{"compound": "CuPt-ordered InGaP₂", "space_group": "R3m", "system": "(10-10) biaxial strain, ε = -1.2%", "method": "GFN1-xTB (tight binding)", "energy relative to the unstrained cell [meV/atom]": 2.870, "mean in-plane stress, positive in tension [GPa]": -1.603}